{"formula": "V3W3Si2", "sg": "R32, No. 155", "xc": "r2SCAN", "ρ [g/cc]": 11.49, "formation energy ΔEcp relative to the most competing phases [meV atom⁻¹]": -10, "crystal binding energy relative to isolated atoms [eV/atom]": 6.31, "N(EF) [per eV per atom]": 0.37}